Compound  Symmetry  System  Functional  Remark  Result
C₂₀H₁₇N₃O₃  P1  -  DD-PBE0  -  calculated energy band gap 5.42 eV
Hf₃Si  Cmcm  -  HSE  -  calculated energy band gap 0.00 eV
arsenic monosulfide (AsS)  Fm3̄m  -  mBEEF  -  mean Fermi velocity ⟨vF⟩ 11.45 10⁵ m/s
InB₆As₇  R3  -  PET-OMat-S (machine-learned potential)  -  elastic modulus C44 77.20 GPa; polycrystalline Poisson's ratio ν (Hill average) 0.194; empirically estimated Vickers hardness 12.58 GPa; polycrystalline longitudinal sound velocity 6.425 km s⁻¹; polycrystalline transverse sound velocity 3.959 km s⁻¹; θD^el 519.2 K
BiTlF₆  Fm3̄m  -2.4% uniaxial strain along [001]  GGA-PBEsol  -  orientationally averaged effective hole mass (harmonic average) 0.681 m_e; strain energy 8.094 meV atom⁻¹; longitudinal stress in uniaxial tension (+) or compression (−) -4.863 GPa
MnPtCuAl  F4̄3m  spins parallel  r²SCAN  -  atomic volume 13.9 Å³/atom
MnAlO₃  R3̄  -  PBEsol+DMFT  not the ground state  calculated energy band gap 0.65 eV
YIrGe₂  Cmcm  -  HSE  -  calculated energy band gap 0.00 eV
Ta₂NbIr₃Ga₃  Amm2  on the lattice of Ta2NbIr3Al3  r²SCAN  -  average DOS within approximately ±0.2 eV of the Fermi level 0.356 states/eV per atom
Nb4Al3Mo2  P-3m1  -  MACE-MPA-0 (machine-learned potential)  -  atomic volume 16.4 Å³/atom
C₁₀H₁₄MgN₄O₈  P1̄  -  rVV10  -  calculated energy band gap 3.10 eV
C5H3I2N  Fmm2  at 1 GPa  rVV10  -  orientationally averaged effective hole mass (harmonic average) 0.857 m_e
Ti₄NbCo₅  P4/mmm  -0.8% biaxial strain in the (100) plane  GGA-PBEsol  doubtful  average DOS within approximately ±0.2 eV of the Fermi level 1.167 states/eV per atom; largest atomic spin magnetic moment 0.397 Bohr magnetons; strain energy 1.450 meV atom⁻¹; near-EF spin polarization 12.72 %
Lu₂Al₃P₃S₃  Pmm2  -  GGA-PBEsol  -  formation energy from the elements -0.99 eV atom⁻¹
LiFeHfSnO6  R3  -  GGA-PBEsol  not the ground state  atomic volume 11.2 Å³/atom
CsBrF6  R-3m  -  HSE  -  a 5.861 angstrom; cell parameter along the c axis 16.04 angstrom; mass density 3.412 g/cm^3; mean NN distance 2.048 angstrom; minimum first-shell distance around Cs 3.340 angstrom; maximum first-shell bond length around cesium 3.340 angstrom
ZrIr₂SiGe  I4mm  -3% uniaxial strain along [001]  r²SCAN  -  atomic volume 15.9 Å³/atom
Al₂CuAgO₄  P6̄m2  -  HSE  -  calculated energy band gap 2.48 eV
iron disilicide (FeSi₂)  C2/m  -  r²SCAN  -  closest interatomic contact involving iron 2.282 angstrom
Ga2Al2NSb3  P3m1  on the lattice of Ga2Al2NAs3  GGA-PBEsol  -  average DOS within approximately ±0.2 eV of the Fermi level 0.173 states/eV per atom
Mo₂AsN  Pmm2  -  r²SCAN  -  average DOS within approximately ±0.4 eV of the Fermi level 0.595 states/eV per atom
AgCuBr₆  P312  -  vdW-DF2  -  average DOS within approximately ±0.2 eV of the Fermi level 1.723 states/eV per atom
diiron silicide (Fe₂Si)  P3̄m1  -0.5% biaxial strain in the (0001) plane  LDA  -  atomic volume 10.0 Å³/atom
Cs₄Ca₂Cl₄IBr₃  Amm2  -0.5% uniaxial strain along [010]  HSE  -  calculated minimum direct band gap 5.468 eV; strain energy 0.097 meV atom⁻¹; longitudinal stress in uniaxial tension (+) or compression (−) -0.135 GPa
tetragonal BaTiO3  P4mm  -  AK13  -  50th-percentile optical transition energy 6.282 eV
C₄H₆Cl₁₀Si₄  P1̄  at 4 GPa  HSE06+D3(BJ)  without LO-TO splitting  maximum zone-center phonon frequency (no LO-TO splitting) 3140 cm^-1
Ta₆MoW₄Co  Imm2  -  EAM (force field)  -  atomic volume 16.5 Å³/atom
EuCd  Pnma  -  PET-OMat-S (machine-learned potential)  -  B0 26 GPa
Sc2InSbO6  R3  -  GGA-PBEsol  -  orientationally averaged effective hole mass (harmonic average) 2.351 m_e; shear modulus (VRH average) 59.46 GPa; Young's modulus (Voigt–Reuss–Hill average) 156.4 GPa; elastic modulus C11 256.5 GPa; elastic modulus C12 139.8 GPa
Sc₈Ge₄P  R3̄m  at 5 GPa  mTASK  doubtful: the average over energy may be far from the value at the Fermi level itself, and can even change the other way  average DOS within approximately ±0.4 eV of the Fermi level 0.712 states/eV per atom
Ga₃AlSe₂S₂  P3m1  -1.2% uniaxial strain along [1-100]  HSE06+D3  -  electron effective mass 0.52 m_e
MgIrLi₂  I4/mmm  -  LDA  -  formation energy from the elements -0.09 eV atom⁻¹